Simulation summary

[r²SCAN] GdNiAs (P63/mmc), on the lattice of LaNiAs: DOS near EF (about ±0.2 eV) = 0.384 states/eV per atom, degree of spin polarisation around EF = 42.81 %, max. atomic spin moment ms = 7.162 μB
[r2SCAN+D3(BJ)-ATM] ZnV2N (R-3m), cell parameters taken from Ti2ZnN: DOS near EF (about ±0.2 eV) = 0.634 states/eV per atom, average band velocity magnitude at EF = 2.993 10⁵ m/s
[r²SCAN] TiRh3 (Pm-3m), -1.5% uniaxial strain along [001]: DOS near EF (about ±0.2 eV) = 0.853 states/eV per atom, average band velocity magnitude at EF = 4.308 10⁵ m/s, elastic strain energy = 2.518 meV/atom, uniaxial stress σ (positive in tension) = -3.888 GPa
[optB88-vdW] PtPdCr6N2 (Fm-3m), shear strain of +2.25% between the [001] and [110] directions: DOS near EF (about ±0.2 eV) = 1.393 states/eV per atom, max. atomic spin moment ms = 0.006 μB
[rSCAN] HfAgGa (P-6m2): DOS near EF (about ±0.2 eV) = 0.484 states/eV per atom, average band velocity magnitude at EF = 5.029 10⁵ m/s
[r²SCAN] Mg4NbO5 (I4/m): DOS near EF (about ±0.2 eV) = 0.525 states/eV per atom
[r²SCAN] C15 Cr2Ti, under uniaxial strain of +1% in the [111] direction, other dimensions fixed: DOS near EF (about ±0.2 eV) = 0.484 states/eV per atom, elastic strain energy = 1.347 meV/atom, uniaxial stress σ (positive in tension) = 3.232 GPa
[SOGGA] Cu3WMg2 (P4/mmm): DOS near EF (about ±0.2 eV) = 0.428 states/eV per atom
[WC] TaRuZnNi (Pmmm): DOS near EF (about ±0.2 eV) = 0.679 states/eV per atom, average band velocity magnitude at EF = 3.050 10⁵ m/s
[optB88-vdW] AgIrPt2 (Pmmm): DOS near EF (about ±0.2 eV) = 1.356 states/eV per atom, average band velocity magnitude at EF = 2.520 10⁵ m/s
[r²SCAN] WYMgCaO6 (Cm): DOS near EF (about ±0.2 eV) = 0.432 states/eV per atom
[HSE06] V2SiMoC4 (P3m1), -1% biaxial strain in the (0001) plane: DOS near EF (about ±0.2 eV) = 0.304 states/eV per atom, elastic strain energy = 2.477 meV/atom, direction-averaged in-plane stress σip (positive for tension) = -3.285 GPa